Computed values

[PBEsol on HSE06 geometries] zinc-blende SiC, Au dopant on a Si site, 3C polytype, charge 0, spin 3/2, about Td symmetry, nucleus: C with 4 Si at 1.88 to 1.89 Å, 4.78 Å from the atom with the most spin, mean of 12 alike: isotropic ¹³C hyperfine coupling a = 5.30 MHz, axial ¹³C hyperfine coupling b (A∥ = a + 2b) = 1.39 MHz, net spin on the atom (in its Voronoi cell) = 0.038 electrons